First-principles data

rev-vdW-DF2 run on bilayer of α-In2Se3-type In2S3 (fourfold side down) on α-In2Se3-type In2S3 (fourfold side up) midway between AcBbA BcCaB and AcBbA CaAbC stacking, 4 GPa out-of-plane compression, bottom-to-top site notation, anions capitalized (remark: not checked against measurements; a layer's own planes slip at some shifts, so it may keep its form only by symmetry) finished: energy (enthalpy) relative to AcBbA BcCaB stacking = 62.45 meV per unit cell, vertical distance between the nearest atomic planes of adjacent layers = 2.638 angstrom